First-principles data

According to HSEsol, the neutral sulfur vacancy (V_S) in a sheet of AlSCl (36-atom supercell) (remark: doubtful) has an E_vac − E_VBM of 8.3 eV.

According to r²SCAN, the (010) surface of BaSr5O6 [C2/m] (16.5 Å film) has an E_vac − E_VBM of 3.2 eV.

At the LDA level, the (100) surface of SrHN [Cmcm] (12.9 Å film) shows an E_vac − E_VBM of 2.5 eV.

At the HISS level, a sheet of Ga6Se5S (remark: doubtful) shows an E_vac − E_VBM of 6.6 eV.

At the TASK level, a (110)-oriented BiSO3F surface [P21/m] (slab thickness = 7.6 Å) shows an E_vac − E_VBM of 6.4 eV.

At the r²SCAN level, a (11-20)-oriented MgCd2STe2 surface [P3m1] (slab thickness = 6.6 Å) shows an E_vac − E_VBM of 5.8 eV.

At the r²SCAN level, a (0001)-oriented AcAt3 surface [P63/m] (slab thickness = 7.4 Å) shows an E_vac − E_VBM of 5.8 eV.

At the r2SCAN+D3(BJ) level, a (010)-oriented copper(III) oxide surface [Fdd2] (slab thickness = 11.9 Å) shows an E_vac − E_VBM of 6.9 eV.

According to HISS, a (11-20)-oriented CaAuAs surface [P63mc] (slab thickness = 11.0 Å) has an E_vac − E_VBM of 4.3 eV.

At the MS-B86bl level, a (010)-oriented AuAgBiSe3 surface [P21/m] (slab thickness = 8.2 Å) shows an E_vac − E_VBM of 4.9 eV.

At the r²SCAN level, the (11-20) surface of KYO2 [P63/mmc] (3.4 Å film) shows an E_vac − E_VBM of 4.0 eV.

At the HSE level, the (010) surface of Pb4SnSe2Te3 [Cm] (4.4 Å film) shows an E_vac − E_VBM of 5.1 eV.